In5N2PAs2 in Imm2, no. 44, neutral Va_In center (next to 3 N), pure-element reservoirs, 30-atom supercell | MACE-MPA-0 (machine-learned potential) | formation energy: 2.62 eV
Ti6ZnAs2 in P31m, neutral As vacancy, 54-atom cell, from the pure elements | r2SCAN meta-GGA | formation energy: 4.62 eV